Computed values

Formula; Space group; Theory; Remark; Energy of mixing ΔE_mix (reference states: CeRh3B and CePt3B, both in space group Pm-3m) [meV atom⁻¹]
RhPt2CeB; P4/mmm; DFT (r2SCAN); doubtful: it includes the strain energy of another functional's geometry; 16.64